First-principles data

## Ga₃₈As₃₃(001) surface (P4̄m2, #115)
r²SCAN results
remark: on the second side of (001), next to Ga
energy of H2's fragments side by side in r2SCAN: -0.47 eV

## Mg₁₈Ni₈ZnGaSb₈Te₁₂(001) surface (Pm, #6)
r²SCAN results
remark: on the second side of (001), next to Ni and Zn
energy of H2's fragments side by side in r2SCAN: -0.63 eV

## LiMgNiZn₃(001) surface (C2, #5)
r²SCAN results
remark: on (001), next to Li, Ni and Zn
energy of H2's fragments side by side in r2SCAN: -0.50 eV

## Ti₂Nb₄Cd₄Al₂C₃(0001) surface (P3̄m1, #164)
r²SCAN results
remark: on (0001), next to Cd
energy of H2's fragments side by side in r2SCAN: 0.85 eV